Calculated properties

LAK predicts that Ba3SrNb2O9 in P63/mmc (at 6 GPa) has a conduction-band effective mass of 1.42 m0.